DFT results

Formula	Space group	System	Functional	Result
hexagonal MgAl<sub>2</sub>B<sub>6</sub> (magnesium aluminum boride)	P6/mmm	-	DFT-r2SCAN	cell parameter a 5.237 Å; lattice parameter c 3.292 Å; ρ 3.040 g/cm^3; average nearest-neighbor distance 1.949 Å
tetragonal Sr-Ag-Al compound SrAg<sub>2</sub>Al<sub>2</sub>	I4/mmm	-	DFT-PBEsol	ρ<sub>0λ</sub> within the basal plane 12.56 10⁻¹⁶ Ω m²; ρλ along the c-axis 10.91 10⁻¹⁶ Ω m²; polycrystalline Poisson's ratio ν (Hill average) 0.382; longitudinal sound speed in the polycrystalline material 3.941 km/s; v<sub>t</sub> (polycrystal) 1.721 km/s; Debye temperature (elastic) 207.4 K
cubic Zn-Pd-In compound ZnPd<sub>2</sub>In	Fm-3m	-	r2SCAN-L	average volume per atom 16.1 Å^3/atom
tetragonal La-Lu-Zr-Ga compound LaLuZrGa<sub>2</sub>	I-4m2	under an applied pressure of 8 GPa	r2SCAN+SOC	average volume per atom 22.6 Å^3/atom